Calculated properties

tetragonal InPd2Au (I4/mmm) by AM05 -> formation energy -0.44 eV/atom
triclinic BaB2SiTe6 (P1) by PET-MAD-S 1.6 (machine-learned potential) -> formation energy -0.36 eV/atom
Mg3NbN3 (Cmcm) by LDA+SOC -> formation energy -0.98 eV/atom
rhombohedral CaSrNBr (R3m) by PET-MAD-S 1.6 (machine-learned potential) -> formation energy -1.63 eV/atom
tetragonal ZnLi2GeTe4 (I-4) by r²SCAN -> formation energy -0.62 eV/atom
MgHfAg4 (Cmmm) by r²SCAN -> formation energy -0.08 eV/atom
La3Ni2Au2 (C2/m) by HSE06 -> formation energy -0.61 eV/atom
orthorhombic Hg2Cd2SSe2Te (Amm2) by HSE06 -> formation energy -0.46 eV/atom
trigonal Zn2AgSrSi2 (P-3m1) by r²SCAN -> formation energy -0.13 eV/atom
trigonal Ta2BaF6 (P-31m) by optPBE-vdW -> formation energy -2.83 eV/atom
rhombohedral SrNaTeI (R3m) by WC -> formation energy -1.51 eV/atom
tetragonal HfCuN2 (I4_1/amd) by r²SCAN -> formation energy -0.84 eV/atom